Computed values

formula; symmetry; functional; result
orthorhombic Ni1 Pt3 Sc2; Cmmm; r2SCAN meta-GGA; bulk resistivity times mean free path along the axis where the product is largest 21.2 ×10⁻¹⁶ Ω m²
orthorhombic Ga1 Sc2 Zn2; Cmmm; r2SCAN meta-GGA; "N_3d(EF) of Sc in states/(eV·Sc atom) 1.24; N_3d(EF) of Zn in states/(eV·Zn atom) 0.018; N_4s(EF) of Ga in states/(eV·Ga atom) 0.019; N_4p(EF) of Ga in states/(eV·Ga atom) 0.30"
orthorhombic Ac2 H1 Li1 S3; Immm; r2SCAN meta-GGA; energy separation ΔE to the next valence band 1.26 eV
monoclinic Co1 Pt2 Y6; P21/c; r2SCAN meta-GGA; "shortest Y–Co bond length 2.59 Å; shortest Y–Pt bond length 2.82 Å"
tetragonal Cr1 Mn6 N2 Sn1; P4/mmm; r2SCAN meta-GGA; heat of formation -0.31 eV atom⁻¹
tetragonal Li1 Mn1 Sb1; P4/nmm; r2SCAN shifted to the HSE06 gap; "long-wavelength index of refraction 3.02; high-frequency dielectric constant ε∞ 9.14; real refractive index (589 nm) 3.83; Δn(λ → ∞) 0.138; optical birefringence at 589 nm 0.316; threshold energy for direct absorption of 1 per micrometer 1.89 eV"
orthorhombic Cs1 Li1 S3 Zr1; Cmcm; r2SCAN meta-GGA; "modulus of rigidity 26.0 GPa; Young modulus 63.3 GPa; Poisson coefficient 0.22; mass per unit volume 3.67 g/cm3; bulk modulus under hydrostatic loading 34.8 GPa; universal elastic anisotropy (AU) 1.1"
hexagonal Nb1 Te2; P-6m2; r2SCAN+rVV10; "saturation magnetic polarisation Js 0.060 T; spin polarisation P(EF) -25 %"